Calculated properties

TiN(100) (clean surface), reaction MoF6 → MoF5* + F* at a full inhibitor layer of aniline (bound by aniline → C6H6N* + ½ H2; 4.5 per nm²), less one molecule per cell,, 1.78 nm² surface unit cell by optB88-vdW//r2SCAN+rVV10 (remark: not checked against measurements; from a constrained structure, not a true saddle; the top may be a constrained point on the way into the layer) → saddle-point energy relative to the isolated reactants -1.30 eV, inhibitor-induced shift in transition-state energy (inhibited minus uninhibited surface, each at its best site) 2.66 eV